Calculated properties

crystal	space group	case	functional	remark	result
Hf$_{2}$N$_{2}$O	C2/m, no. 12	+2% equibiaxial strain in (001)	r2SCAN	doubtful	strain energy per atom 11.54 meV atom⁻¹
Pb$_{2}$CdSnTe$_{4}$	R3m, no. 160	under uniaxial strain of -1% in the [0001] direction	r2SCAN	-	strain energy per atom 0.449 meV atom⁻¹; uniaxial stress (tension positive) -0.414 GPa